When C14 TaCo2(10-10) (8.3-Å-thick slab) is calculated with DFT-PBE, the WF is 4.31 eV.
We ran CHGNet 0.3.0 (machine-learned potential) on the (10-10) surface of Ta2N (P-31m) (18.2 Å film) and found that its surface energy σ is 1.62 J/m².
When a (10-11)-oriented surface of Al2S3 (aluminium sulphide) (R-3c, No. 167) (5.0-Å-thick slab) is calculated with PBE+D3, the electron affinity (EA) is 4.15 eV.
We ran vdW-DF-cx on MgCdZn4O6 (Cm, No. 8) and found that its m_e* is 0.17 m_e.